When monoclinic Ga3AlSb2PN in Pm, monoclinic is calculated with BLYP (remark: doubtful: it includes the strain energy of another functional's geometry), the energy of mixing from Ga3AlSb3N and Ga3AlP3N in the Pmm2 structure is 19.99 meV/atom.